Compound, Symmetry, Theory, Remark, Mixing energy relative to PbSe and PbTe in the Fm-3m structure [meV per atom]
ordered PbTe0.5Se0.5, "P4/mmm, #123", r2SCAN, doubtful: it includes the strain energy of another functional's geometry, 37.69